First-principles data

HSE06 on r2SCAN geometries predicts that an extra Au atom in organosilicate glass (SiCOH) with one methyl group to each Si (charge 0, mean over cells' lowest sites) (remark: not checked against measurements; the glass is a bond-switching model) has a solution energy (against a free Au atom) of 0.05 eV.
HISS gives Mg on Ga's site next to a vacancy of Ga in wurtzite GaN (P63mc) (net spin 2 μB at charge -2 and 1 μB at charge -3) (remark: the pair isn't bound at some charges; this method missed its lab check) a transition level above valence band (-2/-3) of 2.63 eV and a transition level below conduction band (-2/-3) of 1.43 eV.